[r²SCAN+rVV10 with HSE06 band edges] Os(0001) deposited on SnO2(101) (rutile type): electron barrier = 0.366 eV
[r²SCAN+rVV10 with HSE06 band edges] Co2MnAl(100) (Fm-3m) on a WSe2(0001) (P63/mmc) substrate (remark: this method failed a lab check: a barrier's change between two metals on one substrate): electron barrier = 0.540 eV, hole barrier = 0.875 eV
[r²SCAN+rVV10 with HSE06 band edges] Ir(111) deposited on Sc2O3(110) (bixbyite type): electron barrier = 2.74 eV
[r²SCAN+rVV10 with HSE06 band edges] ScGe(001) (Cmcm) on a Ba3In2O6(001) (I4/mmm) substrate (remark: this method failed a lab check: a barrier's change between two metals on one substrate): electron barrier = -0.439 eV, hole barrier = 2.56 eV
[r²SCAN with HSE06 band edges] HfSi/BAs(110) (remark: this method failed a lab check: a barrier's change between two contacts on one III–V crystal; this method failed a lab check: a barrier's change between two nitrides or other such compounds on Si or Ge): electron barrier = 1.45 eV, hole barrier = 0.309 eV
[r²SCAN+rVV10 with HSE06 band edges] R-3m PdCoO2(0001) on Pnna SnWO4(010) (remark: this method failed a lab check: a barrier's change between two metals on one substrate): electron barrier = 0.319 eV, hole barrier = 1.46 eV
[r²SCAN+rVV10 with HSE06 band edges] P6/mmm MgB2(0001) on C2/c ZrMo2O8(001), fit 2 (remark: this method failed a lab check: a barrier's change between two metals on one substrate): electron barrier = 0.289 eV, hole barrier = 4.04 eV
[r²SCAN+rVV10 with HSE06 band edges] Pm(0001) (P63/mmc) on a KYS2(10-14) (R-3m) substrate (remark: this method failed a lab check: a barrier's change between two metals on one substrate; 4f levels left out): electron barrier = 0.337 eV, hole barrier = 2.92 eV
[r²SCAN+rVV10 with HSE06 band edges] TiRe(100) (Pm-3m) on a ZnIn2Te4(001) (I-4) substrate, fit 2 (remark: this method failed a lab check: a barrier's change between two metals on one substrate): electron barrier = 0.820 eV, hole barrier = 0.626 eV
[r²SCAN+rVV10 with HSE06 band edges] NbAs2(001) (C2/m) on an InP(110) (F-43m) substrate (remark: this method failed a lab check: a barrier's change between two metals on one substrate): electron barrier = 0.649 eV, hole barrier = 0.733 eV
[r²SCAN+rVV10 with HSE06 band edges] LuIr2(110) (Fd-3m) on a CdS(110) (F-43m) substrate (remark: this method failed a lab check: a barrier's change between two metals on one substrate): electron barrier = 0.363 eV, hole barrier = 1.75 eV
[r²SCAN+rVV10 with HSE06 band edges] Pt(001) deposited on LaInO3(100) (orthorhombic perovskite type): electron barrier = 2.02 eV